sphalerite (ZnS), P on the S site, net spin 1 μB at charge 0 and 0 μB at charge -1 / HISS + one-dimensional multiphonon theory with HSE06 coupling (remark: the carrier changes its orbital on the way; from an extrapolated curve; other routes probably dominate; such values missed their lab check badly, and real capture can be far faster) / direct multiphonon capture cross-section at 300 K (hole capture at charge -1): 1.4e-15 cm²